Computed values

With PET-OMat-S (machine-learned potential), we obtain for Li$_{\mathrm{Al}}$ in chalcopyrite silver aluminium diselenide (sublattice concentration 1/8) a substitution energy of 1.31 eV. Calculations on In$_{\mathrm{B}}$ in CuBO$_2$ in I$\bar{4}$2d, No. 122 (sublattice concentration 1/10) with GW (G₀W₀@r2SCAN) yield a calculated max. energy gap near E$_F$ of 1.621 eV and a calculated energy gap between occupied and unoccupied states of 1.621 eV. With GGA-PBEsol, we obtain for a (101)-oriented surface of Sc₄IrBi₂ in I4/mcm (t_film = 12.3 Å) a surface energy of 1.26 J m⁻². With r2SCAN+D3(BJ)-ATM, we obtain for the (11$\bar{2}$0) facet of Mg-Y-Pd-Sn compound MgYPd$_4$Sn$_2$ in R$\bar{3}$m, No. 166 (thickness t = 11.5 Å) a density of states within about 0.2 eV of the Fermi energy of 0.437 states/eV per atom. Calculations on neutral H$_{\mathrm{i}}$ in magnesium yttrium chromium sulfide (Mg$_2$Y$_3$CrS$_8$) in R$\bar{3}$m, No. 166 (periodic cell with 28 atoms) with HSE yield a calculated max. energy gap near E$_F$ of 1.675 eV, a calculated energy gap between occupied and unoccupied states of 0.000 eV, a net spin magnetization integrated over the cell of 7 Bohr magnetons and a highest spin moment of any atom of 3.446 Bohr magnetons. With rVV10, we obtain for I substituting for S in 2H-TaS2 in P63/mmc (1 in 16) a substitution energy of 0.33 eV. With LDA (VWN), we obtain for rock-salt hafnium(III) nitride in Fm$\bar{3}$m, No. 225 a density of states within about 0.4 eV of the Fermi energy of 0.306 states/eV per atom. Calculations on the (100) facet of scandium selenide (Sc$_2$Se) in Pnma, No. 62 (thickness t = 14.4 Å) with PET-OMat-S (machine-learned potential) yield a surface energy of 0.81 J m⁻².